crystal & symmetry & theory & magnitude of the Mg quadrupole coupling constant [MHz] & highest ν_NQR(Mg) [MHz] & main component Vzz of the EFG tensor at Co [×10²¹ V/m²] & η of the EFG at Co & magnitude of the Co quadrupole coupling constant [MHz] & highest ν_NQR(Co) [MHz] \\
\hline
La2MgCo2 & Immm & r²SCAN & 9.20 & 2.64 & 1.25 & 0.40 & 12.7 & 2.67 \\